* SnPb3CGe3 [P3m1]: HSE06 DOS within ~0.2 eV of EF 0.120 states/eV per atom, isotropic shear modulus μ (Hill approximation) 28.52 GPa, E_VRH 72.46 GPa, stiffness matrix element C11 87.86 GPa, stiffness matrix element C12 37.33 GPa, stiffness matrix element C13 25.46 GPa
* niobium osmium arsenide (NbOsAs) [F-43m]: TPSSh calculated direct gap Eg,dir 2.044 eV